First-principles data

With r²SCAN on r²SCAN+rVV10 geometries, we obtain for a surface Si atom (bonded to 3 O, and to O of the adsorbate; 3.8 Å below the adsorbate-free surface's top heavy atom) beside adsorbed atomic O on α-cristobalite SiO2(101) slab terminated by 2.4 Me3SiO and 2.4 OH groups per nm² of surface (adsorption density 0.61 nm⁻²) (remark: one of several forms of this termination; at best metastable, as a reacted form is lower; a bond of the surface opens) a Bader charge of Si (ground state) of 3.23 e and a Bader charge of Si (with the core hole, counting its charge) of 3.48 e. Calculations on the antipolar Pbca phase of Hf0.5Zr0.5O2 with 3.12% of the cations replaced by Al, another 3.12% by Y and 1.56% of the O atoms removed for charge compensation (no applied stress, one SQS realization with cell contents Hf15Zr15AlYO63) with HSE06 on r²SCAN+rVV10 geometries (remark: not checked against measurements) yield an energy relative to the polar Pca21 phase of -6.8 meV per formula unit. With r²SCAN+rVV10, we obtain for one Xe atom in methylated silica glass (SiCOH) with equal numbers of methyl groups and Si atoms (simulation cell Si22C22O33H66) (at the bottleneck of one simulation cell, centered 1.88 Å from the nearest atom of the unperturbed glass, shortest guest–host contact Xe···H 2.90 Å) (remark: not checked against measurements; the glass is a bond-switching model; what the saddle joins is unconfirmed; the barrier is only a lower bound for its path; one of the path's saddles is unconfirmed, so the barrier may be too low) a barrier to permeation (highest point of the easiest path through the glass, relative to the free gas) of 0.45 eV, a barrier to diffusion (highest point of the easiest path through the glass, relative to the lowest site) of 0.60 eV and a zero-point correction to the barrier to permeation of 0.01 eV. With ωB97M-V//ωB97X-D3(BJ), we obtain for gaseous SnF(OH)2 (name: fluorodihydroxotin) a change in the cation's energy on relaxing from the neutral's geometry of -1.03 eV and a change in the anion's energy on relaxing from the neutral's geometry of -0.77 eV. Calculations on the band of the rock of CH3 bonded to Si (mixed with the antisymmetric Si-C stretch of CH3 bonded to Si; the 2nd highest in wavenumber of 3 such; 2 modes per cell) at the reacting site after the step O-H* + SiMe3(NMe2) → O-SiMe3* + HNMe2 on hydroxylated m-ZrO2(-111) with 4.5 bridging OH/nm² (1.3 nm² surface cell) with DFT-PBEsol (remark: not checked against measurements; the product may have lower forms) yield an infrared intensity (per cell, field normal to the surface) of 0.0 km/mol. With HSE06-D3(BJ)//r²SCAN+rVV10, we obtain for the reaction SiH4(g) → SiH3* + H* (dissociative adsorption; SiH3 goes to the Ge atom and H to the Si atom) at two bonded surface atoms (bare Si and bare Ge) on otherwise hydrogen-covered silicon (110) surface (1.25 nm² supercell) (remark: r2SCAN+rVV10 missed its lab check on barriers) an activation barrier (from the adsorbed state) of 0.46 eV, a transition-state energy (relative to the separated reactants) of 0.00 eV, a reverse barrier of 2.16 eV and an overall barrier (largest rise from any state to a later one) of 0.46 eV. Calculations on the band of the C-H stretch of CH bonded to two C (the higher in wavenumber of 2 such; one mode per cell) at the reacting site after the step O-H* + Hf(MeCp)2Me(OMe) → O-Hf(MeCp)2(OMe)* + CH4 on hydroxylated (0001) surface of α-Al2O3 at a bridging OH coverage of 15.3 nm⁻² (1.4 nm² surface cell) with r²SCAN+rVV10 (remark: such values missed their lab check in r2SCAN+rVV10; the product may have lower forms) yield a harmonic wavenumber of 3221 cm-1, an anharmonic wavenumber (Morse estimate) of 3097 cm-1 and a harmonic wavenumber with D in place of H of 2388 cm-1. Calculations on the reaction InMe3 → InMe2* + Me* (InMe3 = trimethylindium) at a full inhibitor layer of butanethiol (bound by BuSH → C4H9S* + ½ H2; 5.9 per nm²), less one molecule per cell, on clean Mo(110) surface (in-plane cell area 1.54 nm², pressure of the gas 10 Pa) with transition-state theory on r²SCAN+rVV10 (remark: not checked against measurements; from a constrained structure, not a true saddle; other bonds change too; the inhibitors move aside, over an unknown barrier; the top may be a constrained point on the way into the layer; with estimated vibrations) yield a log10 of the net rate per site in s⁻¹, ignoring competing reactions (150 °C) of -4.5, a log10 of the net rate per site in s⁻¹, ignoring competing reactions (250 °C) of -3.9 and a log10 of the net rate per site in s⁻¹, ignoring competing reactions (350 °C) of -3.5. Calculations on the gas-phase ion-pair formation e⁻ + Zn(OiPr) → Zn⁺ + OiPr⁻ + e⁻ with B2GP-PLYP-D3(BJ)//ωB97X-D3(BJ) (remark: not checked against measurements) yield a thermochemical threshold energy at 0 K of 8.84 eV. With r²SCAN+rVV10, we obtain for Ce-doped polar orthorhombic Hf0.5Zr0.5O2 (Pca2₁) with Ce on 6.25% of cation sites (film orientation (001), biaxial strain -3%, one Hf15Zr15Ce2O64 SQS, switching path: uniform, via Pbcm, oxygen through the cation planes) (remark: this method missed its lab check; real films switch at far lower fields) an intrinsic coercive field from the path's steepest slope (forward) of 24.1 MV/cm and an intrinsic coercive field from the path's steepest slope (backward) of 18.3 MV/cm. Calculations on the reaction Si-CH3 + CH3OH → Si-OCH3 + CH4 of one molecule with one Si-CH3 bond in hydrogenated amorphous silicon carbonitride (SiCN:H) with 39% H (modelled as Si36N22C28H54) (at the bond with the lowest transition state found) with rev-vdW-DF2 on r²SCAN+rVV10 geometries (remark: barely checked against measurements; the glass is a bond-switching model; probably about 0.2 eV too low, to judge by coupled cluster on molecules) yield an activation barrier (from the molecule's lowest state beside the bond) of 1.61 eV. With RPBE//r²SCAN+rVV10, we obtain for the reaction Al* + 3 F* + 2 Hacac(g) → Al vacancy + AlF(acac)2(g) + 2 HF(g) at a top Al atom (originally bonded to 4 F and 2 O) on amorphous AlOF (reconstructed surface, 1.39 nm² cell) (remark: r2SCAN+rVV10 missed its lab check on which materials etch; one site of one small amorphous model) an overall reaction energy per atom removed of 2.53 eV.